c-HfO₂ (111) slab in vacuum (Fm-3m, 5 cation layers), at +3% biaxial strain, bare, held to its symmetry by one-shot HSE06 on r2SCAN+rVV10 orbitals and geometries (remark: not checked against measurements; keeps its phase only while its symmetry is held; the k-mesh can miss a band edge) -> ionisation energy (mean of both faces) 7.62 eV, electron affinity (mean of both faces) 2.04 eV, theoretical band gap (counting any surface states) 5.59 eV
Pca2_1 Hf₀.₅Zr₀.₅O₂ (111) slab in vacuum (2 cation layers), polar axis: c, ordering: alternate Hf and Zr planes, cell area: 45 Å², adsorbed per face: 4 H₂O/cell, positive-to-negative face transfer: 1 H⁺/cell by one-shot HSE06 on r2SCAN+rVV10 orbitals and geometries (remark: not checked against measurements; some molecules are loosely bound and turn easily; sensitive to the arrangement of H; the k-mesh can miss a band edge) -> ionisation energy (polarization's positive face) 7.00 eV, ionisation energy (polarization's negative face) 5.98 eV